| Formula | Symmetry | Method | Mixing enthalpy with respect to P3m1 AlSiCN and P3m1 InSiCN [meV/atom] |
|---|---|---|---|
| Al2InSi3C3N3 | P31m | WC | -13.57 |